Calculated properties

rock salt RbH (Fm-3m, #225)
functional: DFT (PBE)
relative permittivity εr (electronic contribution, averaged over directions): 2.849
mean long-wavelength refractive index: 1.688
extraordinary minus ordinary refractive index: 0.000

CsKAgSbCl6 (F-43m, #216)
functional: DFT (PBE)
me*: 0.35 m₀

Al3GaN4 (Pm-3m), neutral N-on-Al antisite, 32-atom cell
functional: DFT (PBEsol)
average outward displacement of the defect's nearest neighbors: 0.056 Å
maximum host-atom displacement: 0.224 Å

(110) MoFePt2 surface (P4/mmm, #123), 7.7 Å thick film
functional: DFT (PBE)
remark: doubtful
spin polarization near the Fermi level: -21.15 %

Mg3Au (P63/mmc, #194)
functional: DFT (PBE)
density of electronic states g(E) within roughly 0.2 eV on either side of the Fermi level: 0.293 states/eV per atom

(11-20) wurtzite GaAs surface (P63mc, #186), 8.0 Å thick film
functional: DFT (PBEsol)
valence band maximum below the vacuum level: 5.23 eV
measured: GaAs (F-43m): ionisation energy 5.47 eV (vacuum-cleaved surface)

NbV2SnO8 (Immm, #71)
functional: DFT (PBEsol)
E_f: -2.30 eV/atom

BiSb3Se6, neutral Se vacancy defect (site 4 of 6) in a sheet, supercell of 20 atoms
functional: DFT (PBE)
E_vac − EF: 4.68 eV

O3-type NaCrS2 (R-3m), (11-20) surface, 5.3 Å film
functional: r2SCAN+rVV10
largest atomic spin magnetic moment: 2.853 Bohr magnetons

Cd4MgHg3S4Se4 (P3m1)
functional: PET-OMat-S (machine-learned potential)
average volume per atom: 27.9 Å³ per atom

β-BiI (C2/m, #12), substitutional Se on the I site (site 1 of 2), 1 out of 12
functional: PET-OMAD-S+D3(BJ) (machine-learned potential)
substitution energy: 0.74 eV

Hf3Ge3N8 (R3, #146)
functional: HSE06@PBE
calculated largest Eg near the Fermi energy: 2.239 eV
calculated gap between the highest occupied and lowest unoccupied levels: 2.239 eV

NaNbSeS (P-6m2)
functional: DFT-LDA
isotropic shear modulus μ (Hill approximation): 51.65 GPa
modulus of elasticity (Hill average): 128.0 GPa
single-crystal elastic constant C11: 167.4 GPa
single-crystal elastic constant C12: 49.26 GPa
single-crystal elastic constant C13: 42.38 GPa

ScCd3 (P63/mmc), (0001) surface, 12.0 Å film
functional: r2SCAN meta-GGA
E_vac − EF: 3.92 eV

(110) ordered Mg0.5Hg0.5S surface (P4/mmm, #123), 8.1 Å thick film
functional: DFT (PBE)
E_vac − EF: 4.90 eV

GeSb2Se2Te2, neutral antisite Ge on the Sb sublattice (next to 6 Te) in a sheet, 28-atom cell, chemical potentials of the pure elements
functional: DFT (PBE)
E_form: -0.05 eV

(111) Fe surface (Fm-3m, #225), 11.8 Å thick film
functional: DFT (PBEsol)
remark: doubtful
density of electronic states g(E) within roughly 0.2 eV on either side of the Fermi level: 1.958 states/eV per atom

HgSbS3, sheet
functional: PBEsol+D3
calculated bandgap energy: 1.26 eV

(100) LiBGeO4 surface (I-4, #82), 11.4 Å thick film
functional: r2SCAN meta-GGA
valence band maximum below the vacuum level: 7.58 eV

ordered Ge0.25Si0.75 (C2/m, #12)
functional: DFT (PBE)
minimum pair distance r_min (H atoms omitted): 2.372 Å

(010) Pb2Bi2Te5 surface (Cm, #8), 9.5 Å thick film
functional: DFT (PBE)
valence band maximum below the vacuum level: 4.30 eV

(100) PdPb2Sn2 surface (P2/c, #13), 18.1 Å thick film
functional: DFT (PBE)
density of electronic states g(E) within roughly 0.2 eV on either side of the Fermi level: 0.452 states/eV per atom

CaCdC2O6 (P21/c, #14)
functional: DFT (PBE)
remark: doubtful
directionally averaged hole effective mass (harmonic mean): 3.318 m₀

Cu2SeTe (Pmm2), sheet, 1 layer
functional: r2SCAN+rVV10
remark: doubtful
density of electronic states g(E) within roughly 0.2 eV on either side of the Fermi level: 0.358 states/eV per atom

Al2NP (R3m, #160), neutral Al vacancy defect (3-fold site), 28-atom cell, chemical potentials of the pure elements
functional: DFT (PBEsol)
E_form: 2.93 eV

(11-20) CdSnTe3 surface (R3m, #160), 4.4 Å thick film
functional: r2SCAN meta-GGA
remark: doubtful: it includes the strain energy of another functional's geometry
surface energy γ: 0.04 J/m^2

Cs2Y2Hg2SeS5 (Amm2, #38)
functional: r2SCAN meta-GGA
E_f: -1.51 eV/atom

IrPtSi2 (P21/m), (010) surface, 7.1 Å film
functional: DFT (PBE)
E_vac − EF: 4.84 eV

NbSe2, neutral Se vacancy in a sheet, 36-atom cell
functional: DFT (PBEsol)
separation of the outermost nuclei along the surface normal: 3.683 Å
average outward displacement of the defect's nearest neighbors: 0.416 Å
maximum host-atom displacement: 0.447 Å

Ge2SiC (Pmm2, #25)
functional: RPBE
density of electronic states g(E) within roughly 0.4 eV on either side of the Fermi level: 0.238 states/eV per atom

InTe (I4/mcm), (101) surface, 5.4 Å film
functional: DFT (PBE)
remark: doubtful: it includes the strain energy of another functional's geometry
surface energy γ: 0.14 J/m^2

GaTeCl, nanosheet
functional: HSE06@PBE
valence band maximum below the vacuum level: 7.09 eV